Computed values

crystal; symmetry; theory; result
InVF3; Pm-3m; r2SCAN+rVV10; "electron DOS mass 0.98 m_0; minimum energy separation to the next conduction band for states near the CBM 1.26 eV; minimum directional electron effective mass 0.42 m_0; effective electron mass mn* in the direction of largest mass 0.42 m_0; energy separation between the CBM and the opposite-spin conduction band edge 0.00 eV; energy of the next band above the CBM at the same k-point, relative to the CBM 1.47 eV"
Ag2CdSnS4; I-4; r2SCAN+rVV10; "G-modulus 12 GPa; Young's modulus (Y) 34 GPa"